Formula  System  Functional  Remark  Result
thermally activated ALD of rhodium on Rh(111) with [RhCp(η4-butadiene)] in the first half-cycle and N2H4 in the second  doses: 10 Pa for 2 s then 100 Pa for 10 s, with 5 s purges  a mean-field microkinetic model on RPBE//rev-vdW-DF2 (worse than guessing on published processes)  this model missed its lab check; the precursor already loosens a ligand as it lands; the model has no sink for the precursor's carbon, so any that stays limits growth; self-limited growth  net Rh growth per cycle (400 °C) 1.2 atoms/nm²
thermal ALD of RhSi on Si-terminated MnP-type RhSi(011) (axes b < a < c) from Rh(acac)(CO)2, then SiH3CH3  doses: 10 Pa for 2 s then 100 Pa for 10 s, with 5 s purges, acac: acetylacetonate  a mean-field microkinetic model on r2SCAN+rVV10//rev-vdW-DF2 (worse than guessing on published processes)  this model missed its lab check; growth from the precursor alone may be false; the precursor already loosens a ligand as it lands; the model has no sink for the precursor's carbon, so any that stays limits growth; no growth of RhSi, with solid C favoured; that may be false, as this functional puts deposition too far uphill; not yet steady  net Rh growth per cycle (300 °C) 0.00 atoms/nm²; net Si growth per cycle (300 °C) 0.00 atoms/nm²